Computed values

PBE predicts that PbSi3Ge4 in Pm has a lattice parameter a of 7.132 angstrom, a unit cell dimension b of 4.075 angstrom, a cell parameter along the c axis of 7.176 angstrom and a ∠(a, c) of the conventional cell of 109.4 °.
PBE predicts that S substituting for N (next to 4 Ge) in Ge5SiN8 in R-3m (1 in 16) has a lattice parameter a of 5.931 angstrom, a cell parameter along the c axis of 14.41 angstrom, a mean dopant–neighbour distance over the 4 closest atoms of 2.269 angstrom and a change in cell volume per atom of 5.281 %.
PBEsol gives orthorhombic Ni2PtFe in Imma, orthorhombic a lattice parameter a of 5.240 angstrom, a unit cell dimension b of 7.174 angstrom, a cell parameter along the c axis of 5.119 angstrom, a density of 12.71 g/cc, an average nearest-neighbor distance of 2.559 angstrom and a closest atom–atom distance of 2.559 angstrom.
PBE+D3(BJ) predicts that Sb substituting for Ta in MoTaSe2S2 in P-6m2 (25% Sb) has a lattice parameter a of 3.297 angstrom, a cell parameter along the c axis of 12.50 angstrom, a mean dopant–neighbour distance over the 6 closest atoms of 2.751 angstrom and a change in cell volume per atom of 1.876 %.
PBEsol gives Si substituting for Al (site 2 of 3) in ScAlN2 in P3m1 (16.7% Si) a lattice parameter a of 3.305 angstrom, a cell parameter along the c axis of 15.50 angstrom, a mean dopant–neighbour distance over the 4 closest atoms of 1.904 angstrom and a change in cell volume per atom of -0.144 %.
r2SCAN predicts that Hf_Nb in tetragonal ScSi2NbO8 in I-4m2, tetragonal (site fraction 1/4) has a lattice parameter a of 6.516 angstrom, a cell parameter along the c axis of 5.943 angstrom, a mean dopant–neighbour distance over the 8 closest atoms of 2.184 angstrom and a change in cell volume per atom of 0.996 %.
PBE predicts that trigonal NiCoFe in P3m1, trigonal has a lattice parameter a of 4.001 angstrom, a cell parameter along the c axis of 2.438 angstrom, a density of 8.526 g/cc, an average nearest-neighbor distance of 2.409 angstrom and a closest atom–atom distance of 2.395 angstrom.
PBEsol predicts that InGaAl2N4 in Pm has a lattice parameter a of 5.253 angstrom, a unit cell dimension b of 3.219 angstrom and a cell parameter along the c axis of 5.616 angstrom.
PBE predicts that hexagonal AlCdTi4C2 in P-6m2, hexagonal has a lattice parameter a of 3.083 angstrom and a cell parameter along the c axis of 14.16 angstrom.
PBE+D3(BJ) gives rhombohedral InSbSeTe2 in R3m, rhombohedral a lattice parameter a of 4.175 angstrom, a cell parameter along the c axis of 28.53 angstrom, a density of 6.602 g/cc, an average nearest-neighbor distance of 2.893 angstrom and a mean interlayer d-spacing of 9.509 angstrom.
PBEsol gives cubic GaAg2Li in Fm-3m, cubic a lattice parameter a of 6.252 angstrom.
PBE+D3(BJ) predicts that N_S (site 2 of 6) in monoclinic Mo3TaS6Se2 in Pm, monoclinic (site fraction 1/12) has a lattice parameter a of 5.552 angstrom, a unit cell dimension b of 3.212 angstrom, a cell parameter along the c axis of 12.22 angstrom, a mean dopant–neighbour distance over the 3 closest atoms of 2.001 angstrom and a change in cell volume per atom of -0.333 %.
PBEsol predicts that As substituting for Se in Sn2S3Se in Ima2 (1 in 4) has a lattice parameter a of 7.357 angstrom, a unit cell dimension b of 10.57 angstrom, a cell parameter along the c axis of 7.331 angstrom, a mean dopant–neighbour distance over the 3 closest atoms of 2.731 angstrom and a change in cell volume per atom of -0.831 %.
LDA gives rhombohedral AlGa2InO6 in R3, rhombohedral a lattice parameter a of 5.016 angstrom, a cell parameter along the c axis of 13.43 angstrom, a density of 6.420 g/cc, an average nearest-neighbor distance of 1.912 angstrom and a Ga–neighbour distance averaged over the 6 closest atoms of 1.993 angstrom.
PBEsol gives trigonal Tl5CdLi6 in P3m1, trigonal a lattice parameter a of 4.790 angstrom and a cell parameter along the c axis of 12.18 angstrom.
PBE gives O_Cl in monoclinic Na2HCl in C2/m, monoclinic (biaxially strained by +0.5% in the (10-10) plane ({211} in cubic notation), substituted fraction 1/9) a lattice parameter a of 6.409 angstrom, a unit cell dimension b of 3.794 angstrom, a cell parameter along the c axis of 6.549 angstrom, a mean dopant–neighbour distance over the 6 closest atoms of 2.518 angstrom and a change in cell volume per atom of -1.557 %.